DFT results

With r2SCAN+rVV10, we obtain for imidazole adsorbed on bare W(110) (coverage 0.88 per nm², intact) a shortest bond from adsorbate N to surface W of 2.13 Å, a shortest bond from adsorbate C to surface W of 2.15 Å, a largest change in C-N bond length on adsorption of 0.150 Å, a largest change in C-C bond length on adsorption of 0.096 Å and a largest change in C-H bond length on adsorption of 0.017 Å.